Calculated properties

r2SCAN gives the phosphorus–vacancy complex (P_Si–V_Si) in zinc-blende SiGe (ordered compound, not a random alloy, M_tot(q = -1) = 2 μB, M_tot(q = -2) = 1 μB) (remark: the same atoms are lower as another defect; the spin is unsure; this method missed its lab check) a (2-/1-) double acceptor level above the valence band of 0.63 eV and a (2-/1-) double acceptor level below the conduction band of 0.15 eV.